DFT results

compound & space group & system & method & remark & effective mass of electrons [m0] \\
\hline
tetragonal PbZrO2Se & P4/mmm & at a pressure of 12 GPa & DFT (PBE) & - & 0.13 \\
orthorhombic Pd3Nb2Se8 & Pbam & -3.6% axial strain along [100] at fixed cross-section & DFT (PBEsol) & - & 0.51 \\
orthorhombic MgSiAs2 (magnesium silicon arsenide) & Pna21 & - & TPSS & - & 0.39 \\
Janus SnSSe & P3m1 & - & r2SCAN+D3(BJ)-ATM & - & 0.38 \\
hexagonal BiBr3 (bismuth tribromide) & P6322 & biaxially strained by -4.5% in the (0001) plane & GLLB-SC & doubtful: the result may have an error that comes from the set-up or the analysis & 0.64 \\
rhombohedral Sc2InGaO6 & R3 & biaxially strained by +1% in the (0001) plane & DFT (PBE) & - & 0.43 \\
orthorhombic TiSi2O6 & C222 & ε_biax = -2.25% in the (100) plane, all other strains zero & DFT (PBEsol) & - & 2.86 \\
anti-K2NiF4-type Ca4As2O & - & - & TPSS & - & 0.27 \\
ScInAlN3 & C2/m & -2.4% biaxial strain in the (100) plane & DFT-LDA & doubtful & 0.77 \\
rhombohedral MgZn4S5 & R3m & at a pressure of 4 GPa & BLYP & - & 0.18 \\
orthorhombic ZnPbS2 & Pmmn & - & GLLB-SC & doubtful & 0.31 \\
ferroelectric orthorhombic zirconium dioxide & - & biaxially strained by +0.5% in the (001) plane & r2SCAN meta-GGA & doubtful & 1.94 \\